Task: estimate the r²SCAN result for ZrPd<sub>7</sub>Sn<sub>2</sub> [No. 139].
Answer: density of states at the Fermi level 0.30 per eV per atom

Task: estimate the r²SCAN result for Ba<sub>8</sub>RhAgAu<sub>2</sub> [No. 10].
Answer: density of states at the Fermi level 0.63 per eV per atom

Task: estimate the r²SCAN result for Sc3TaN4 [Cmmm].
Answer: density of states at the Fermi level 0.21 per eV per atom

Q: What does r²SCAN give for CaCr<sub>4</sub>C<sub>4</sub> [No. 87]?
A: The density of states at the Fermi level is 0.36 per eV per atom.

Task: estimate the r²SCAN result for RbTe2O6 [Fd-3m].
Answer: density of states at the Fermi level 0.036 per eV per atom

Task: estimate the r²SCAN result for La<sub>8</sub>Co<sub>2</sub>Rh<sub>3</sub> [No. 12].
Answer: density of states at the Fermi level 0.53 per eV per atom

Q: What does r²SCAN give for Sc3Ni2Al7 [R-3m]?
A: The density of states at the Fermi level is 0.48 per eV per atom.

Task: estimate the r²SCAN result for Zr5NbRu6 [Immm].
Answer: density of states at the Fermi level 0.41 per eV per atom

Task: estimate the r²SCAN result for TiNbInC [No. 187].
Answer: density of states at the Fermi level 0.34 per eV per atom

Task: estimate the r²SCAN result for Ti<sub>2</sub>W<sub>2</sub>Mn [No. 139].
Answer: density of states at the Fermi level 0.99 per eV per atom

Q: What does r²SCAN give for LaNb2Ni9 [R-3m]?
A: The density of states at the Fermi level is 0.71 per eV per atom.

Task: estimate the r²SCAN result for SrCa2Pt2 [Cmc21].
Answer: density of states at the Fermi level 0.20 per eV per atom

Task: estimate the r²SCAN result for Mn<sub>2</sub>AuC [No. 166].
Answer: density of states at the Fermi level 0.32 per eV per atom

Q: What does r²SCAN give for SrAu<sub>2</sub>Zn<sub>2</sub>In [No. 164]?
A: The density of states at the Fermi level is 0.34 per eV per atom.

Q: What does r²SCAN give for CrIrAl<sub>5</sub> [No. 123]?
A: The density of states at the Fermi level is 0.36 per eV per atom.

Task: estimate the r²SCAN result for FeCoSi2 [P21].
Answer: density of states at the Fermi level 0.14 per eV per atom

Task: estimate the r²SCAN result for MgPd<sub>4</sub>PtSb [No. 123].
Answer: density of states at the Fermi level 0.27 per eV per atom

Q: What does r²SCAN give for ScNbAl<sub>4</sub> [No. 216]?
A: The density of states at the Fermi level is 0.065 per eV per atom.

Task: estimate the r2SCAN+rVV10 result for HfInBi<sub>2</sub> [No. 166].
Answer: density of states at the Fermi level 0.35 per eV per atom

Task: estimate the r²SCAN result for WMoSi<sub>4</sub> [No. 123].
Answer: density of states at the Fermi level 0.067 per eV per atom

Task: estimate the r²SCAN result for Zr<sub>9</sub>Ni<sub>2</sub>P<sub>4</sub> [No. 127].
Answer: density of states at the Fermi level 0.95 per eV per atom

Q: What does r²SCAN give for Sc3Al2Ge4 [C2/m]?
A: The density of states at the Fermi level is 0.32 per eV per atom.

Q: What does r²SCAN give for Y5Mg3 [P4/mmm]?
A: The density of states at the Fermi level is 0.87 per eV per atom.

Q: What does r²SCAN give for Ca<sub>2</sub>PdPt<sub>2</sub> [No. 15]?
A: The density of states at the Fermi level is 0.34 per eV per atom.